DFT results

Compound & Symmetry & Case & Theory & Remark & Result \\
\hline
Cl adsorbed on the Co/Si-terminated CoSi(100) surface with 13.7 preadsorbed Si atoms per nm² & - & 1.17 nm² cell & rev-vdW-DF2 & this method missed its lab check on clean surfaces & adsorption energy (negative if bound) -3.72 eV; change in adsorption energy from the clean surface (positive if weaker) -0.27 eV \\
carbon & Fd$\bar{3}$m & Tc substitutional, charge +1, spin 1, about Td symmetry, nucleus: C with 4 C at 1.52 to 1.54 Å, 5.06 Å from the atom with the most spin, mean of 12 alike & hybrid DFT (HSE06) & - & principal ¹³C hyperfine value (smallest in size) 0.43 MHz; principal ¹³C hyperfine value (middle in size) 0.54 MHz; principal ¹³C hyperfine value (largest in size) 0.99 MHz; core-polarization part of the isotropic ¹³C hyperfine coupling -0.04 MHz \\
oxidative attack of H$_{2}$O$_{2}$ on the Ge–Si bond of the Ge(SiH$_{3}$)$_{2}$(OH)–SiH$_{3}$ cluster model of SiGe in water & - & 3 further explicit waters, etchant at 1 mol/L, a second alternative to the lowest path found, multistep oxidation & ωB97M-V/C-PCM//B3LYP-D4 & this method missed its lab check; ωB97M-V's barriers for Ge and SiGe are far above those from measured etch rates & Gibbs energy barrier at 25 °C (largest rise from the reactants or any minimum reached first) 94.7 kJ/mol \\
the aqueous cleavage of the Si-N bond of Si(CH3)2(NH2)-NHSiH3 (a cluster model of SiCN) by F⁻ with NH4⁺ & - & 3 further explicit waters, etchant at 1 mol/L, its parts already together, associative path & LC-ωPBE-D3(BJ)/SMD//B3LYP-D4 & this method missed its lab check & Gibbs energy of the reactant complex relative to the separated reactants (25 °C) 16.9 kJ/mol; Gibbs energy of the first transition state relative to the separated reactants (Si-F forms and H transfer, 25 °C) 67.8 kJ/mol; Gibbs energy of the intermediate relative to the separated reactants (adduct, 25 °C) 44.4 kJ/mol; Gibbs energy of the product complex relative to the separated reactants (25 °C) -15.1 kJ/mol \\